Calculated properties

| Formula | Space group | Case | Theory | Mean electron effective mass [electron masses] |
|---|---|---|---|---|
| Al5Y2BN8 | #156 | on the lattice of Sc2Al5BN8 | PBE | 0.41 |